First-principles data

alpha-quartz silicon dioxide / DFT (PBEsol) / elastic stiffness c33: 88.63 GPa / elastic stiffness c44: 52.48 GPa [experiment: C33 107.2 GPa (quartz, single crystal, 293 K), C44 57.9 GPa (α-quartz, 298 K, constant electric field)]
ordered PbCdS$_{1.5}$Se$_{0.5}$ in No. 156 / DFT (PBEsol) / theoretical bandgap energy: 1.2 eV